First-principles data

compound & space group & case & theory & remark & surface energy [J/m²] & expt. \\
\hline
In3AlO6 & P-6m2 & (11-20) surface, 6.8 Å film & SevenNet-0 (machine-learned potential) & - & 0.84 & - \\
Mo(001) & Pm$\bar{3}$n, No. 223 & film thickness 8.1 Å & r2SCAN & - & 2.98 & Mo (phase not stated): mean surface energy = 2.63 J/m² (at melting point, in vacuum, zero creep) \\
RhRuNbSc(110) & F$\bar{4}$3m, No. 216 & film thickness 13.4 Å & SevenNet-0 (machine-learned potential) & - & 1.30 & - \\
In$_2$STe$_2$(100) & Imm2, No. 44 & film thickness 6.5 Å & rev-vdW-DF2 & doubtful: it includes the strain energy of another functional's geometry & 0.45 & - \\
Mo$_4$Nb(010) & Fmmm, No. 69 & film thickness 6.7 Å & r2SCAN+SOC & doubtful: it includes the strain energy of another functional's geometry & 2.97 & - \\
Ho$_2$CF$_2$(11$\bar{2}$0) & P$\bar{3}$m1, No. 164 & film thickness 7.2 Å & PBEsol & - & 1.24 & - \\
Ir$_3$Sc$_4$(0001) & R$\bar{3}$m, No. 166 & film thickness 21.9 Å & HSE12s & doubtful: it includes the strain energy of another functional's geometry & 1.14 & - \\
BiInO$_4$(010) & Cmmm, No. 65 & film thickness 10.6 Å & WC & doubtful: it includes the strain energy of another functional's geometry & 0.54 & - \\
Zn$_4$Mg$_5$(100) & I4/mmm, No. 139 & film thickness 17.5 Å & PBEsol & - & 0.80 & - \\
IrTi$_3$(010) & Immm, No. 71 & film thickness 4.4 Å & r2SCAN & - & 2.10 & - \\
RhIrGe$_4$(100) & I4$_1$/amd, No. 141 & film thickness 8.3 Å & r2SCAN-L & doubtful: it includes the strain energy of another functional's geometry & 0.96 & - \\
Ag$_3$MnS$_4$(100) & I$\bar{4}$2m, No. 121 & film thickness 11.2 Å & r2SCAN & - & 0.42 & - \\
CuCs$_5$Sb$_2$(11$\bar{2}$0) & R$\bar{3}$m, No. 166 & film thickness 15.9 Å & PBEsol & - & 0.25 & - \\
Mg$_2$BaGe$_2$(100) & I4/mmm, No. 139 & film thickness 6.9 Å & PET-OMat-S (machine-learned potential) & - & 0.77 & - \\
BaCuBiTe3 & P21/m & (010) surface, 8.8 Å film & PBEsol & - & 0.35 & - \\
CuAgHf$_2$(110) & P4mm, No. 99 & film thickness 11.7 Å & r2SCAN+SOC & doubtful: it includes the strain energy of another functional's geometry & 1.84 & - \\
NiZrHf$_2$(110) & P4/mmm, No. 123 & film thickness 6.7 Å & PET-OMat-S (machine-learned potential) & - & 1.48 & - \\
Cu$_3$Ni$_3$Co(11$\bar{2}$0) & R3m, No. 160 & film thickness 3.7 Å & EAM (force field) & - & 1.97 & - \\
AuNaC$_2$(110) & P4/mmm, No. 123 & film thickness 7.9 Å & PBEsol & - & 0.18 & - \\
CuTaGe(001) & Pnma, No. 62 & film thickness 3.7 Å & r2SCAN & - & 1.93 & - \\
Fe8Pt & I4/mmm & (100) surface, 8.6 Å film & PET-OMat-S (machine-learned potential) & - & 2.44 & - \\
AlIr$_2$W(110) & P4/mmm, No. 123 & film thickness 8.0 Å & HSE06 & doubtful: it includes the strain energy of another functional's geometry & 3.22 & - \\
PtRuP(110) & F$\bar{4}$3m, No. 216 & film thickness 11.8 Å & PBEsol & - & 1.98 & - \\
SnCu$_2$Au$_2$(100) & P4/mbm, No. 127 & film thickness 10.4 Å & r2SCAN & - & 0.96 & - \\
PtCsF$_6$(11$\bar{2}$0) & R$\bar{3}$m, No. 166 & film thickness 12.0 Å & r2SCAN+SOC & doubtful: it includes the strain energy of another functional's geometry & 0.10 & - \\
TiCaO$_3$(10$\bar{1}$1) & R$\bar{3}$, No. 148 & film thickness 8.7 Å & r2SCAN+rVV10 & - & 1.25 & - \\
Hf2MnIr & P4/mmm & (110) surface, 11.2 Å film & HSE06 & doubtful: it includes the strain energy of another functional's geometry & 1.50 & - \\
Ti$_4$HfC$_5$(110) & I4/mmm, No. 139 & film thickness 8.7 Å & HSE06 & doubtful: it includes the strain energy of another functional's geometry & 1.75 & - \\
AlAuCa(100) & P4/nmm, No. 129 & film thickness 10.7 Å & PBEsol & - & 1.03 & - \\
NaC(010) & Immm, No. 71 & film thickness 10.8 Å & LDA & doubtful: it includes the strain energy of another functional's geometry & 0.62 & - \\
CsSnSb & P63mc & (11-20) surface, 4.5 Å film & r2SCAN & - & 0.25 & - \\
Na6OTe2 & P-3m1 & (10-10) surface, 5.9 Å film & r2SCAN & - & 0.45 & - \\